Calculated properties

crystal; case; functional; remark; Zn 1s binding energy shift in the initial-state approximation, relative to the Zn mean in the pristine film [eV]; Zn 1s BE shift (initial state only, same atom, defective minus pristine) [eV]
low-density amorphous InGaZnO4 (4.75 g/cm³); "Zn atom (bonded to 4 O; 2.78 Å from the defect) at an O vacancy (charge 0; the missing O was bonded to 1 Ga and 2 Zn; nearest metals Ga at 1.5 Å, Zn at 1.7 Å, Zn at 2.8 Å, In at 3.1 Å and Ga at 3.6 Å)"; DFT-r2SCAN; "not checked against measurements; a learned potential made the glass; with the core hole its sign may differ"; -0.05; 0.41
amorphous oxide with a metal composition of In:Ga:Zn = 1:3:6; "Zn atom (bonded to 3 O; 2.91 Å from the defect) at interstitial H (charge -1; as a hydroxyl; nearest metals Zn at 2.4 Å, Zn at 2.5 Å, Ga at 2.8 Å, Ga at 2.9 Å and Zn at 2.9 Å)"; DFT-r2SCAN; "not checked against measurements; a learned potential made the glass; it may ionize in a larger cell; metals trap two of the electrons, and in HSE06 such forms are almost never as stable as charge +1; without the cell's charged background, about 0.2 eV higher per unit of positive charge; with the core hole its sign may differ"; 0.71; 0.23
amorphous oxide with a metal composition of In:Ga:Zn = 1:1:4; "Zn atom (bonded to 4 O; 2.93 Å from the defect) at interstitial H (charge +1; as a hydroxyl; nearest metals Ga at 2.5 Å, Zn at 2.5 Å, Zn at 2.5 Å, Zn at 2.6 Å and Zn at 2.9 Å)"; DFT-r2SCAN; "not checked against measurements; a learned potential made the glass; without the cell's charged background, about 0.2 eV higher per unit of positive charge; with the core hole its sign may differ"; 0.05; 0.20
a-In-Zn-O (cation ratio In:Zn = 2:1); "Zn atom (neighbours O at 1.90, 1.97, 1.99 and 2.02 Å; nearest metal Zn at 2.78 Å; 2.25 Å from the defect) at an O vacancy (charge +2; the missing O was bonded to 3 In and 1 Zn; nearest metals In at 2.1 Å, In at 2.2 Å, Zn at 2.3 Å, In at 2.7 Å and Zn at 3.2 Å)"; DFT-r2SCAN; "not checked against measurements; a learned potential made the glass; includes a lasting rearrangement of the glass; without the cell's charged background, about 0.2 eV higher per unit of positive charge; with the core hole its sign may differ"; -0.09; 0.53